DFT results

1. bare W(110), bis(cyclopentadienyl)dimethylhafnium adsorbed on a full inhibitor layer of aniline (bound by aniline → C6H6N* + ½ H2; 2.7 per nm²), less one molecule per cell,, 1.48 nm² cell: r2SCAN+rVV10 (remark: not checked against measurements) molecular adsorption energy (negative if bound) -1.09 eV